Hf3Zr2VN6 [P3m1] | r2SCAN | near-Fermi-level density of states (DOS, window half-width ≈ 0.4 eV): 0.402 states/eV per atom | Voigt–Reuss–Hill shear modulus: 146.6 GPa | E_VRH: 372.3 GPa | elastic stiffness coefficient c11: 507.9 GPa | elastic stiffness coefficient c12: 152.6 GPa | elastic stiffness coefficient c13: 135.3 GPa
Mo3TiSe7Te [P3m1, trigonal] | rev-vdW-DF2 | near-Fermi-level density of states (DOS, window half-width ≈ 0.4 eV): 0.235 states/eV per atom